Within DFT (LDA), tetragonal AuLa2Si4Ti3 (P-4m2, tetragonal) is found to have a computed E_g of 0.0 eV. trigonal HfN3Nb2 (P-3m1, trigonal) was studied in AM05, where its density of states within about 0.2 eV of the Fermi energy equals 0.403 states/eV per atom. MgTaNbO6 (P-421m) (+3% biaxial strain in the (100) plane, other dimensions held) was studied in DFT (r2SCAN), where its harmonic mean of the directional hole effective masses equals 2.108 m_e. Within DFT-PBEsol, tetragonal OZn (P42/mnm, tetragonal) (under uniaxial strain of -1.5% in the [100] direction) is found to have a min. optical phonon freq. at Γ (imag. as negative) of 42.72 1/cm.